Calculated properties

According to PBE0-D3(BJ) on r2SCAN+rVV10 geometries, the reaction Si-O + NH3 → Si-NH2 + H-O of one molecule with one Si-O bond in non-crystalline Zn2SiO4 (average of 3 typical bonds) (remark: barely checked against measurements; a learned potential made the glass; probably about 0.2 eV too low, to judge by coupled cluster on molecules; the search is unsure in glasses with a metal; at some sites the attacked bond doesn't fully break; includes the molecule's move from another atom, where it may react more easily; at some sites a higher saddle may lie on the way) has an E_act with respect to the molecule's most favorable state next to the bond of 1.58 eV. According to B3LYP-D4/C-PCM, the first transition state in the aqueous cleavage of the Ge-Ge bond of GeH2-Ge on an edge of a ten-atom cage cut from germanium and capped with H, as on a (100) face (a cluster model of germanium) by OH⁻ (3 further explicit waters, etchant at 1 mol/L, direct path with no adduct; at this point: Ge-O forms, Ge-Ge breaks and H transfer) has a Ge-Ge bond distance (bond to the leaving group) of 2.753 Å, a magnitude of the imaginary frequency ν‡ of 52 cm^-1, an incipient Ge–O bond length of 2.059 Å and a ∠(forming bond, bond to LG) of 172 degrees. According to DFT-HSE06, F(O) in α-BeO (net magnetization 1 μB (q = -2), 0 μB (q = -3), metastable geometry for q = -2) (remark: it has rearranged away from the named sites; one charge is never the lowest (negative U)) has a ΔQ in the one-dimensional configuration coordinate diagram (-2/-3) of 4.73 amu^½ Å and a max. atomic displacement, -2/-3 of 0.85 Å. At the HSE06 ΔSCF level, an O atom (bonded to 1 Ga at 1.80 Å, 1 Hf at 1.98 Å and 1 In at 2.23 Å; 2.2 Å from the defect's centre; 0.8 Å into the amorphous InGaZnO4 from the interface) at an O vacancy (charge +2; 0.9 Å into the amorphous InGaZnO4 from the interface) in a stack of amorphous InGaZnO4 with an amorphous HfO2 overlayer (remark: atoms' shifts narrowly missed their lab check; one small model of the interface; includes a wider rearrangement of the stack) shows an O 1s binding energy shift with respect to the same atom without the defect of 0.35 eV. According to DFT-r2SCAN, Ga2O3 in R-3c (corundum-type structure, in tension along [0001], other stresses relaxed) (remark: past the first instability in r2SCAN) has a stored elastic energy at 12.5% elongation of 137.8 meV/atom, a stored elastic energy at 15% elongation of 195.3 meV/atom, a stored elastic energy at 17.5% elongation of 260.6 meV/atom, a stored elastic energy at 20% elongation of 330.6 meV/atom, a stored elastic energy at 21.2% elongation of 365.9 meV/atom and a stored elastic energy at 22.5% elongation of 399.4 meV/atom. According to G0W0@ωB97X-D3(BJ)//ωB97X-D3(BJ), gaseous InCpMe2 (name: (cyclopentadienyl)dimethylindium) (remark: not checked against measurements) has an electron binding energy of occupied level 2, numbered downward from the highest with degenerate levels taken together of 9.6 eV, an electron binding energy of occupied level 3, numbered downward from the highest with degenerate levels taken together of 11.2 eV, an electron binding energy of occupied level 4, numbered downward from the highest with degenerate levels taken together of 12.7 eV, an electron binding energy of occupied level 5, numbered downward from the highest with degenerate levels taken together of 13.2 eV, an electron binding energy of occupied level 6, numbered downward from the highest with degenerate levels taken together of 13.8 eV and an electron binding energy of occupied level 7, numbered downward from the highest with degenerate levels taken together of 14.0 eV. According to harmonic transition-state theory on optB88-vdW//rev-vdW-DF2, the reaction Pt(CH3)2(cod)* + O* → Pt(CH2)(CH3)(cod)* + OH* on Pt(111) (cod: 1,5-cyclooctadiene) (remark: the same calculation in rev-vdW-DF2 missed its lab check on barriers; an adsorbate's ring lies on the surface, and has nearly left its metal; a lower path, on which other bonds change too, may exist; a much lower path may exist) has a log10 of the reverse rate coefficient in s⁻¹ per surface site at 300 °C, for unit coverages of the reacting species of -0.1. According to harmonic transition-state theory on rev-vdW-DF2, the reaction Ti(N(CH3)2)2Cl2* → Ti(N(CH3)2)2Cl* + Cl* on Si-terminated C54-TiSi2(111) precovered with 13.9 H per nm² (A = 1.36 nm²) (remark: this method missed its lab check on clean surfaces' barriers; the surface itself rearranges; may include a further rebuilding of the surface; may be too fast, as any rise to the separated fragments isn't counted) has a decadic logarithm of the forward rate coefficient in s⁻¹ at 200 °C of 1.7, a decadic logarithm of the forward rate coefficient in s⁻¹ at 300 °C of 3.5 and a decadic logarithm of the forward rate coefficient in s⁻¹ at 400 °C of 4.7. According to rev-vdW-DF2//r2SCAN+rVV10, MoCl5 adsorbed at the hydroxylated (111) facet of bixbyite-structured Y2O3 bearing 3.1 bridging OH groups per nm² (not dissociated, surface concentration 0.52E14 cm-2) (remark: not checked against measurements; at best metastable, as a reacted form is lower in r2SCAN+rVV10; a bond of the surface opens) has an adsorbate binding energy Eb (more negative = stronger binding) of -3.49 eV. At the DFT-HSE06 level, an O vacancy with one H 2.3 Å away (charge 0; as H on metal; the missing O was bonded to 3 In; the metals nearest to the vacant site are In at 1.9 Å, In at 2.1 Å, In at 2.2 Å, In at 2.9 Å and In at 3.3 Å) in amorphous In-Zn oxide (In:Zn = 5:1) (remark: not checked against measurements; a learned potential made the glass; it may ionize in a larger cell) shows an energy measured from the midpoint of the two neighbouring charge states' energies (never thermodynamically stable if positive) of 1.05 eV. At the DD-r2SCAN level, Se on C's site in C in Fd-3m (net spin 1 μB at charge -1 and 0 μB at charge -2, in a metastable form at charge -1) (remark: such barriers missed their lab check, and real ones can be far lower) shows an Eb,n (classical, CC diagram, q = -1 before capture) of 0.04 eV and a Marcus activation energy for electron capture by the defect in charge state -1 of 0.01 eV. According to DD-PBE0 on r2SCAN geometries, an Mo atom inserted into amorphous MgAl2O4 (+2 charge state, Fermi level at the middle of the gap, averaged over supercells using the most stable site in each) (remark: not checked against measurements; a learned potential made the glass) has a solution energy referenced to the isolated Mo atom of -3.00 eV. According to DD-RSH-CAM, Pd(In) in ordered In0.25Al0.75P in No. 215 (chemically ordered alloy) has a closest palladium–phosphorus distance, charge state -2 of 2.39 Å and a distance of the Pd atom from the lattice site, charge -2 of 0.01 Å. According to DFT-HSE06, Sc on Hf's site next to interstitial H in HfZrO4 in Pc (polar orthorhombic phase, Hf and Zr in alternate (001) planes, charge +1, spin 1/2, about C1 symmetry, nucleus: O with 1 Sc at 2.15 Å, 1 Hf at 2.26 Å and 1 Zr at 2.28 Å, with the most spin) has a smallest-magnitude principal value of the ¹⁷O hyperfine tensor of 74.4 MHz, a ¹⁷O principal hyperfine coupling constant (middle by magnitude) of 75.4 MHz, a largest-magnitude principal value of the ¹⁷O hyperfine tensor of -290 MHz and a core-polarisation term of the isotropic ¹⁷O HFCC of 104 MHz. According to rev-vdW-DF2, the reaction Ir(EtCp)(chd)* → Ir(EtCp)* + chd* on Ir(211) precovered with 5.5 H per nm² (1.82 nm² cell, chd: 1,3-cyclohexadiene) (remark: this method missed its lab check on clean surfaces' barriers; an adsorbate's ring lies on the surface, and has nearly left its metal; DFT didn't follow the whole path; the saddle is mainly another motion than the bond's breaking) has a barrier height from the adsorbed reactant to the transition state of 1.51 eV. At the RPBE//r2SCAN+rVV10 level, the etch step (*Si)Si(OH)3 + H2O(g) + H2O(g) → *SiH + H2O(g) + Si(OH)4(g) (H2O breaking the last Si-Si back bond, with a second H2O as the proton's relay; once the site has reacted with 2 H2O) on H/Si(110) at a coverage of one H on every top-layer Si atom (in-plane cell area of 1.25 nm²) (remark: not checked against measurements; may include the relief of strain in an etched pit) shows an energy of the separated products relative to the separated reactants of -3.36 eV, an E(adsorbed products) − E(separated reactants) of -3.27 eV and an energy required to desorb both gaseous products of -0.10 eV. According to DFT-r2SCAN, beryllium diffusing by the vacancy mechanism in C1 W1 in No. 187 (occupying the C lattice site, associated with a missing C atom) (remark: this method missed its lab check) has an activation energy of diffusion at a fixed vacancy concentration of 2.90 eV. At the DFT-HSE06 level, an O vacancy near the interface of amorphous ZrO2 on amorphous SiO2 (1.4 Å into the amorphous SiO2 from interface 2, at a site bonded to 2 Si + 1 Zr) (remark: one site in one model; this method missed its lab check) shows an effective correlation energy U_eff at charge state +1 of -1.11 eV. At the PBE0-D3(BJ)/SMD//B3LYP-D4 level, the aqueous cleavage of the Si-B bond of Si(OH)3-BH3⁻ (a cluster model of boron-doped silicon) by F⁻ (3 further explicit waters, etchant at 1 mol/L, an alternative to the lowest path found, direct path with no adduct) (remark: this method missed its lab check; continuum solvation is poor at so high a charge) shows an activation free energy at 25 °C (largest rise from the reactants or any earlier minimum) of 142.3 kJ/mol. At the r2SCAN+rVV10 level, the reaction Si* + F* + Hdmae(g) → Si(dmae)* + HF(g) (dmae = 2-dimethylaminoethoxide) at a top Si atom (originally bonded to 3 N and 1 F) on β-Si3N4(0001) with 6.0 F and 6.0 NH per nm² (1.50 nm² cell) (remark: not checked against measurements) shows a ligand-uptake reaction energy of 0.13 eV. According to HSE06 on r2SCAN geometries, a-C:H (36% H) containing one added Co atom (mean over the most stable site of each cell) (remark: not checked against measurements; the glass is a bond-switching model; charge or spin leaves the guest in some cells) has an ε(1+/0) − Ev of 1.04 eV. At the LAK with a full core hole on r2SCAN geometries level, the mean spectrum of 8 random O atoms in amorphous indium gallium oxide with an atomic In:Ga ratio of 1:1 (defect-free quenched configuration #8, spectral broadening 1 eV, measured ZnO peak used as the energy calibration standard) (remark: such values missed their lab check; a learned potential made the glass) shows an onset energy of the oxygen K-edge NEXAFS spectrum at the 0.25 Mb level of 532.34 eV, a normalized first moment of the O K-edge XAS spectrum over 528–548 eV of 538.63 eV, an energy position of peak 1 of 2 in the O K-edge X-ray absorption near-edge structure of 534.5 eV and a position of the 2nd of 2 oxygen K-edge absorption peaks of 537.9 eV. According to transition-state theory on HSE06-D3(BJ)//r2SCAN+rVV10 with a CCSD(T) cluster correction, the reaction O-H* + POCl3 → O-POCl2* + HCl (first ligand exchange) on α-cristobalite SiO2(101) surface with 4.9 single silanol groups/nm² (simulation cell of area 1.63 nm²) (remark: r2SCAN+rVV10 missed its lab check on barriers) has a log10(k/s⁻¹) from the adsorbed state at 300 °C of -3.3 and a log10(k/s⁻¹) from the adsorbed state at 400 °C of -1.1. According to DFT-r2SCAN, diffusion of the pair of substitutional Ag and a vacancy on Ni sites along the Σ3 (111)[1-10] symmetric tilt grain boundary in CsCl-type NiAl (remark: not checked against measurements) has a ΔE_seg (reference: same defect in bulk NiAl, negative = segregation favored) of -0.89 eV.